DFT results

crystal	space group	system	theory	average displacement of first-nearest-neighbor atoms away from the defect site [Å]	maximum host-atom displacement Δr_max [Å]
GaAl4P4Sb	Cm, No. 8	neutral missing phosphorus atom (v_P) (site 2 of 4), supercell of 30 atoms	r2SCAN	-0.179	0.335
BaIr	P6_3/mmc, No. 194	neutral missing iridium atom (v_Ir), supercell of 32 atoms	r2SCAN	-0.023	0.040
ZrPt3S2Se6	P3m1, No. 156	neutral missing platinum atom (v_Pt) (site 2 of 3), supercell of 36 atoms	r²SCAN+D3(BJ)	0.141	0.380
ordered CdS0.6Se0.4	Immm, No. 71	neutral missing sulfur atom (v_S) (site 1 of 2), supercell of 30 atoms	r2SCAN	0.130	0.161
Sc2IrAl	Fm-3m, No. 225	neutral missing aluminum atom (v_Al), supercell of 32 atoms	r2SCAN	-0.118	0.118
PtPd3	I4/mmm, No. 139	neutral missing palladium atom (v_Pd) (site 1 of 2), supercell of 32 atoms	r2SCAN	-0.056	0.065
cubic perovskite rubidium trichloromanganate	-	neutral missing manganese atom (v_Mn), supercell of 40 atoms	PBEsol	0.211	0.211
V2MoSi	Ama2, No. 40	neutral missing molybdenum atom (Va_Mo), supercell of 32 atoms	r2SCAN	-0.001	0.113
CoCuAl	P2_1/m, No. 11	neutral missing cobalt atom (v_Co), supercell of 24 atoms	r2SCAN	-0.029	0.233
Cs3CdH5	I4/mcm, No. 140	neutral missing hydrogen atom (v_H) (6-fold site), supercell of 36 atoms	HSE06	0.091	0.104
La3CuN3	P4/mmm, No. 123	neutral missing lanthanum atom (v_La) (6-fold site), supercell of 28 atoms	r2SCAN	0.150	0.158
Al6P2AsSb3	P3m1, No. 156	neutral missing phosphorus atom (v_P) (site 2 of 2), supercell of 48 atoms	PBEsol	-0.351	1.202
La3Y3ScSe8	R-3m, No. 166	neutral antisite scandium on the lanthanum sublattice (Sc_La), supercell of 30 atoms	r2SCAN	-0.158	0.164
YScB4	P6/mmm, No. 191	neutral antisite yttrium on the scandium sublattice (Y_Sc), supercell of 24 atoms	r2SCAN	0.044	0.045
Zr3TiN4	Cmmm	neutral Ti vacancy, 32-atom cell	r2SCAN	0.147	0.148
Y6As2SbBi3	P-1	neutral Y vacancy (next to 2 As, 3 Bi and 1 Sb), 36-atom cell	r2SCAN	-0.025	0.177